{"formula": "Li2InHg", "sg": "Fm-3m", "case": "at 2 GPa", "xc": "LDA", "remark": "doubtful", "average Fermi velocity [10⁵ m/s]": 13.23}